Simulation summary

HISS predicts that the (11-20) face of Hf4GeC2Bi [P-6m2, #187] (8.3 Å film) (remark: doubtful: it includes the strain energy of another functional's geometry) has a γ_surf of 1.92 J m⁻².